Nb5Zr2 (space group I4/mmm)
functional: PBEsol with the coupling to phonons
electronic heat capacity coefficient γel: 57.66 mJ/(mol K²)

Rh3LuB2 (space group P6/mmm)
functional: PBEsol with the coupling to phonons
electronic heat capacity coefficient γel: 8.47 mJ/(mol K²)

Al4Ca4Si4H3 (space group P3m1)
functional: PBEsol with the coupling to phonons
electronic heat capacity coefficient γel: 5.04 mJ/(mol K²)

Os2Pd2Be3 (space group I4/mmm)
functional: PBEsol with the coupling to phonons
electronic heat capacity coefficient γel: 7.32 mJ/(mol K²)

CrB-type yttrium monosilicide
functional: PBEsol with the coupling to phonons
electronic heat capacity coefficient γel: 3.06 mJ/(mol K²)

L12 Au3Pd
functional: PBEsol with the coupling to phonons
electronic heat capacity coefficient γel: 3.48 mJ/(mol K²)

TlMg2Li (space group Fm-3m)
functional: PBEsol with the coupling to phonons
electronic heat capacity coefficient γel: 4.15 mJ/(mol K²)

CaSiH (space group R-3m)
functional: PBEsol with the coupling to phonons
electronic heat capacity coefficient γel: 1.67 mJ/(mol K²)

PbAuNa2 (space group F-43m)
functional: PBEsol with the coupling to phonons
electronic heat capacity coefficient γel: 4.64 mJ/(mol K²)

PtSrGe (space group P2_13)
functional: PBEsol with the coupling to phonons
electronic heat capacity coefficient γel: 1.62 mJ/(mol K²)

SnIrLi2 (space group F-43m)
functional: PBEsol with the coupling to phonons
electronic heat capacity coefficient γel: 4.82 mJ/(mol K²)

ReZr6Te2 (space group P-62m)
functional: PBEsol with the coupling to phonons
electronic heat capacity coefficient γel: 39.70 mJ/(mol K²)

IrRaSb (space group P2_13)
functional: PBEsol with the coupling to phonons
electronic heat capacity coefficient γel: 2.02 mJ/(mol K²)

ScTh2 (space group I4/mmm)
functional: PBEsol with the coupling to phonons
electronic heat capacity coefficient γel: 13.18 mJ/(mol K²)

RuLaN2 (space group P4/mmm)
functional: PBEsol with the coupling to phonons
electronic heat capacity coefficient γel: 7.17 mJ/(mol K²)

AcSiH (space group Cmcm)
functional: PBEsol with the coupling to phonons
electronic heat capacity coefficient γel: 1.61 mJ/(mol K²)